Task: estimate the r²SCAN+rVV10 on rescaled PBEsol geometries result for the type-B ledge (close-packed, with a triangular microfacet as its riser) on the (111)-oriented surface of cubic iridium (Ir) (space group Fm3̄m) (not reconstructed, height of one monolayer) (remark: this method missed its lab check).
Answer: formation energy per unit step length extrapolated to the non-interacting step limit from terrace widths between 5.5 and 14.9 Å 234.0 meV/Å

Task: estimate the DFT (PBEsol) result for the [001]-oriented step edge on the (110) face of cubic copper (Cu) (space group Fm3̄m) (not reconstructed, height of one monolayer) (remark: the same calculation in r2SCAN+rVV10 missed its lab check).
Answer: formation energy per unit step length extrapolated to the non-interacting step limit from terrace widths between 3.8 and 13.9 Å 44.6 meV/Å

Q: What does LDA on rescaled PBEsol geometries give for the [11̄1]-oriented step edge on the (110) face of cubic molybdenum (Mo) (space group Im3̄m) (not reconstructed, height of one monolayer) (remark: the same calculation in r2SCAN+rVV10 missed its lab check)?
A: The formation energy per unit step length extrapolated to the non-interacting step limit from terrace widths between 6.4 and 14.0 Å is 167.6 meV/Å.

Task: estimate the LDA on rescaled PBEsol geometries result for the [001]-oriented step edge on the (110) face of cubic ruthenium monoaluminide (RuAl) (space group Pm3̄m) (not reconstructed, height of one monolayer) (remark: the same calculation in r2SCAN+rVV10 missed its lab check).
Answer: formation energy per unit step length extrapolated to the non-interacting step limit from terrace widths between 6.3 and 14.7 Å -125.9 meV/Å